First-principles data

Ru(hfac)2(CO)2 adsorbed on Ru(0001) precovered with 12.6 Si per nm² (1.59 nm² cell, hfac: hexafluoroacetylacetonate) was studied in RPBE//rev-vdW-DF2 (remark: the same calculation in rev-vdW-DF2 missed its lab check on clean surfaces; an adsorbed state may be short-lived; the layer has a lower arrangement that the search missed; the search may have missed a lower arrangement of the layer; the clean surface was searched harder than the layer), where its change in adsorption energy from the clean surface (positive if weaker) equals -0.03 eV. AlH(CH3)2 adsorbed on Al-terminated θ-CuAl2(001) precovered with 1.1 iPr-amd per nm² (1.83 nm² cell, iPr-amd: N,N'-diisopropylacetamidinate) was studied in r2SCAN+rVV10//rev-vdW-DF2 (remark: the same calculation in rev-vdW-DF2 missed its lab check on clean surfaces; the clean surface's cell may differ in width), where its change in adsorption energy from the clean surface (positive if weaker) equals -0.03 eV. HI/Rh(111) with 1.9 acac nm⁻² preadsorbed (1.57 nm² cell, acac: acetylacetonate) was studied in r2SCAN+rVV10//rev-vdW-DF2 (remark: the same calculation in rev-vdW-DF2 missed its lab check on clean surfaces; an adsorbed state may be short-lived; the slab's lower magnetic state isn't used; the clean surface's cell may differ in width), where its change in adsorption energy from the clean surface (positive if weaker) equals 0.11 eV. AlH(CH3) adsorbate on gamma-TiAl(110) (Al termination) precovered with F at 17.5 nm⁻² (1.37 nm² surface supercell) was studied in RPBE//rev-vdW-DF2 (remark: the same calculation in rev-vdW-DF2 missed its lab check on clean surfaces; the surface itself rearranges; the layer rearranges into a lower form than its reference; the search may have missed a lower arrangement of the layer; may include a further rebuilding of the surface; it binds differently on the clean surface), where its change in adsorption energy from the clean surface (positive if weaker) equals 0.41 eV. Ti(CH3)Cl3 on Si-terminated C54 TiSi2(111) with 17.6 preadsorbed H atoms per nm² (1.36 nm² surface supercell) was studied in optB88-vdW//rev-vdW-DF2 (remark: the same calculation in rev-vdW-DF2 missed its lab check on clean surfaces; the surface itself rearranges; the layer rearranges into a higher form than its reference, and a lower one may exist; it may split as it lands; an adsorbed state may be short-lived; the layer has a lower arrangement that the search missed; the search may have missed a lower arrangement of the layer; may include a further rebuilding of the surface), where its change in adsorption energy from the clean surface (positive if weaker) equals 0.52 eV. Within optB88-vdW//rev-vdW-DF2, CH3O adsorbed on the (110) face of molybdenum with an existing adlayer of 2.3 EtCp/nm² (1.75 nm² surface supercell) (remark: the same calculation in rev-vdW-DF2 missed its lab check on clean surfaces; the clean surface's cell may differ in width) is found to have a change in adsorption energy from the clean surface (positive if weaker) of 0.42 eV. SiH3N(CH3)2 on CoSi2(111) with Si termination and an Cl precoverage of 9.0 per nm² (1.12 nm² surface supercell) was studied in r2SCAN+rVV10//rev-vdW-DF2 (remark: the same calculation in rev-vdW-DF2 missed its lab check on clean surfaces; the surface itself rearranges; may include a further rebuilding of the surface; it binds differently on the clean surface), where its change in adsorption energy from the clean surface (positive if weaker) equals 0.73 eV. Within optB88-vdW//rev-vdW-DF2, atomic H adsorbed on Al/Sc-terminated Al3Sc(111) precovered with 2.5 acac per nm² (2.03 nm² cell, acac: acetylacetonate) (remark: the same calculation in rev-vdW-DF2 missed its lab check on clean surfaces; the clean surface's cell may differ in width) is found to have a change in adsorption energy from the clean surface (positive if weaker) of 0.12 eV. SiH2CH3 adsorbed on Si-terminated tetragonal MoSi2(112) precovered with 1.8 C6H6 per nm² (1.65 nm² cell) was studied in RPBE//rev-vdW-DF2 (remark: the same calculation in rev-vdW-DF2 missed its lab check on clean surfaces; the clean surface's cell may differ in width), where its change in adsorption energy from the clean surface (positive if weaker) equals 0.42 eV. Within optB88-vdW//rev-vdW-DF2, HCHO adsorbed on the (111) face of iridium with an existing adlayer of 1.9 EtCp/nm² (1.61 nm² surface supercell) (remark: the same calculation in rev-vdW-DF2 missed its lab check on clean surfaces; an adsorbed state may be short-lived; the clean surface's cell may differ in width) is found to have a change in adsorption energy from the clean surface (positive if weaker) of 0.05 eV. Within RPBE//rev-vdW-DF2, MoO2Cl2 on Mo3Si(110) with Si termination and an Cl precoverage of 7.4 per nm² (1.35 nm² surface supercell) (remark: the same calculation in rev-vdW-DF2 missed its lab check on clean surfaces; the layer rearranges into a higher form than its reference, and a lower one may exist; it may split as it lands) is found to have a change in adsorption energy from the clean surface (positive if weaker) of 2.72 eV. Within RPBE//rev-vdW-DF2, AlH3(N(CH3)3) adsorbed on Al-terminated RuAl(100) precovered with 2.5 Me-amd per nm² (1.61 nm² cell, Me-amd: N,N'-dimethylacetamidinate) (remark: the same calculation in rev-vdW-DF2 missed its lab check on clean surfaces; the clean surface's cell may differ in width) is found to have a change in adsorption energy from the clean surface (positive if weaker) of 1.36 eV. Within rev-vdW-DF2, RuF5 on Ru/Si-terminated CsCl-type RuSi(110) precovered with 10.3 H atoms per square nanometre (0.97 nm² surface supercell) (remark: this method missed its lab check on clean surfaces; the layer rearranges into a higher form than its reference, and a lower one may exist; it may split as it lands; an adsorbed state may be short-lived) is found to have a change in adsorption energy from the clean surface (positive if weaker) of -0.03 eV. SiH2Cl2 adsorbed on Ni/Si-terminated NiSi(111) precovered with 7.8 Ni per nm² (1.16 nm² cell) was studied in rev-vdW-DF2 (remark: this method missed its lab check on clean surfaces; a pose with a barely broken bond is lower; an adsorbed state may be short-lived; it may split as it lands; it binds differently on the clean surface), where its change in adsorption energy from the clean surface (positive if weaker) equals -1.41 eV. Within rev-vdW-DF2, AlH(CH3) on Al3Ti(110) with Al termination and an Cl precoverage of 10.0 per nm² (1.4 nm² surface supercell) (remark: this method missed its lab check on clean surfaces; the surface itself rearranges; the layer rearranges into a lower form than its reference; an adsorbed state may be short-lived; may include a further rebuilding of the surface; it binds differently on the clean surface) is found to have a change in adsorption energy from the clean surface (positive if weaker) of 0.36 eV. AlH(CH3)2 on the Al/Ir-terminated (110) surface of IrAl at an initial Cl coverage of 7.8 atoms nm⁻² (1.02 nm² surface supercell) was studied in r2SCAN+rVV10//rev-vdW-DF2 (remark: the same calculation in rev-vdW-DF2 missed its lab check on clean surfaces; an adsorbed state may be short-lived; it may split as it lands; a bond is so stretched that an adsorbate may be little more than its pieces; it binds differently on the clean surface), where its change in adsorption energy from the clean surface (positive if weaker) equals 1.30 eV.